HgS [Pmmn], (100) surface, 8.4 Å film / r2SCAN / E<sub>vac</sub> − E<sub>CBM</sub> 4.82 eV
Cs<sub>2</sub>RhF<sub>4</sub>Cl<sub>2</sub> [#139], (100) surface, t<sub>film</sub> = 13.8 Å / BEEF-vdW / E<sub>vac</sub> − E<sub>CBM</sub> 6.40 eV
HfSnS<sub>3</sub>Se [#44], (110) surface, t<sub>film</sub> = 5.2 Å / r2SCAN / E<sub>vac</sub> − E<sub>CBM</sub> 4.73 eV
KCrS<sub>2</sub> [#164], (11-20) surface, t<sub>film</sub> = 5.4 Å / HSEsol / E<sub>vac</sub> − E<sub>CBM</sub> 2.91 eV
Pb<sub>3</sub>SnS<sub>3</sub>Se [#160], (11-20) surface, t<sub>film</sub> = 6.3 Å / r2SCAN (remark: doubtful: the cell's symmetry or starting geometry may have kept it from a lower structure) / E<sub>vac</sub> − E<sub>CBM</sub> 3.79 eV
In<sub>3</sub>Al<sub>2</sub>N<sub>2</sub>P<sub>3</sub> [#44], (100) surface, t<sub>film</sub> = 7.5 Å / PBEsol / E<sub>vac</sub> − E<sub>CBM</sub> 4.44 eV
CsErS<sub>2</sub> [#166], (11-20) surface, t<sub>film</sub> = 4.0 Å / PBEsol (remark: doubtful: the run may have ended in a false, metastable or unconverged electronic or spin state) / E<sub>vac</sub> − E<sub>CBM</sub> 4.35 eV
CrSeBr [#59], nanosheet, 1L / rVV10 / E<sub>vac</sub> − E<sub>CBM</sub> 5.67 eV
Cs<sub>2</sub>SrMnBr<sub>6</sub> [#164], (10-10) surface, t<sub>film</sub> = 13.3 Å / PBEsol / E<sub>vac</sub> − E<sub>CBM</sub> 2.90 eV
ordered Tl<sub>2</sub>S<sub>0.5</sub>Se<sub>0.5</sub> [#12], (010) surface, t<sub>film</sub> = 4.4 Å / PBEsol / E<sub>vac</sub> − E<sub>CBM</sub> 3.47 eV
Ga4NP2As [P3m1], (11-20) surface, 7.4 Å film / PBEsol / E<sub>vac</sub> − E<sub>CBM</sub> 4.12 eV
CdGeN2, (010) film, about 14 Å thick (on the ordered crystal's own axes), with Hg for the outermost Cd / r2SCAN / E<sub>vac</sub> − E<sub>CBM</sub> 4.76 eV
ZnTe [#136], (100) surface, t<sub>film</sub> = 7.4 Å / HSE06 / E<sub>vac</sub> − E<sub>CBM</sub> 3.94 eV [measured: ZnTe (F-43m): electron affinity = 3.5 eV (300 K)]
ScCuOS [R-3m], (11-20) surface, 9.0 Å film / r2SCAN / E<sub>vac</sub> − E<sub>CBM</sub> 3.76 eV
Li<sub>3</sub>Tl<sub>2</sub>Br<sub>5</sub> [#12], (010) surface, t<sub>film</sub> = 4.2 Å / HISS / E<sub>vac</sub> − E<sub>CBM</sub> 2.25 eV
MgCd<sub>2</sub>Hg<sub>2</sub>S<sub>5</sub> [#119], (100) surface, t<sub>film</sub> = 6.2 Å / r2SCAN / E<sub>vac</sub> − E<sub>CBM</sub> 4.29 eV
ordered Rb<sub>0.5</sub>K<sub>2.5</sub>As [#156], (11-20) surface, t<sub>film</sub> = 11.5 Å / HSEsol / E<sub>vac</sub> − E<sub>CBM</sub> 2.11 eV
YZrSe<sub>3</sub> [#11], (010) surface, t<sub>film</sub> = 3.8 Å / PBEsol / E<sub>vac</sub> − E<sub>CBM</sub> 4.28 eV
FrCuO [#63], (100) surface, t<sub>film</sub> = 6.1 Å / PBEsol / E<sub>vac</sub> − E<sub>CBM</sub> 1.37 eV
CaIn<sub>2</sub>Ge<sub>2</sub> [#164], (11-20) surface, t<sub>film</sub> = 4.4 Å / HSE06 / E<sub>vac</sub> − E<sub>CBM</sub> 3.77 eV
HBiSe<sub>2</sub>O<sub>6</sub>, neutral vacant O site (VO) (site 5 of 6) in a sheet, calculated in a cell of 30 atoms / r2SCAN (remark: doubtful) / E<sub>vac</sub> − E<sub>CBM</sub> 2.47 eV
half-Heusler ZrPdGe [F-43m], (110) surface, 10.8 Å film / LAK / E<sub>vac</sub> − E<sub>CBM</sub> 3.93 eV
ordered Ga<sub>0.8</sub>Al<sub>0.2</sub>As [#44], (100) surface, t<sub>film</sub> = 8.1 Å / r2SCAN / E<sub>vac</sub> − E<sub>CBM</sub> 3.94 eV
ZnMoN<sub>2</sub> [#186], (11-20) surface, t<sub>film</sub> = 4.3 Å / r2SCAN / E<sub>vac</sub> − E<sub>CBM</sub> 4.62 eV